Computed values

With ωB97M-V/SMD//B3LYP-D4, we obtain for the transition state in the aqueous cleavage of the Al-N bond of Al(OH)2(H2O)-NH2 (a cluster model of AlN) by water (3 further explicit waters, in pure water, hydrolysis; at this point: Al-N breaks) a Al-N Wiberg bond order (bond to the leaving group) of 0.10, an intrinsic atomic orbital charge on the central Al of 1.52 e and an intrinsic atomic orbital charge on the leaving N of -0.84 e. With ωB97M-V/SMD//B3LYP-D4, we obtain for the second transition state in the aqueous cleavage of the Al-N bond of Al(OH)2(H2O)-NHAl(OH)2(H2O) (a cluster model of AlN) by HBr (3 further explicit waters, etchant at 1 mol/L, its parts already together, a path on which the metal first binds the new group; at this point: Al-N breaks) a Al-N Wiberg bond order (bond to the leaving group) of 0.07, an intrinsic atomic orbital charge on the central Al of 1.34 e and an intrinsic atomic orbital charge on the leaving N of -1.08 e.